Calculated properties

crystal; space group; system; theory; remark; stretching force constant between Ni and Si (the 3rd nearest Si) [eV/Å²]; stretching force constant between Ni and Si (the 4th nearest Si) [eV/Å²]; stretching force constant between Ni and Si (the 5th nearest Si) [eV/Å²]; stretching force constant between Ni and Si (the 6th nearest Si) [eV/Å²]
4H-SiC; #186; Ni interstitial defect, 4H polytype, charge +1, 1 unpaired electron; PBEsol; "rough, as its electronic state depends on the k-points; sensitive to a small gap between the defect's levels"; 5.6; 5.0; 4.6; 4.2